First-principles data

evGW0@r²SCAN gives Zn₃Se₂Te (F222, orthorhombic) a calculated band-gap energy of 2.47 eV.

DFT (r2SCAN) gives elpasolite-type K₂LiFeF₆ a maximum local spin moment of 4.162 μ_B.